Simulation summary

## Co(0001) with adsorbed TiCl4 and no other surface species or termination layer, adsorbed as the whole molecule, 1.19 per square nanometre
r2SCAN+rVV10 results
length of the shortest adsorbate-to-surface Cl-Co bond: 2.42 angstrom
length of the shortest adsorbate-to-surface Ti-Co bond: 2.13 angstrom
largest Δd(Ti-Cl) on adsorption: 0.340 angstrom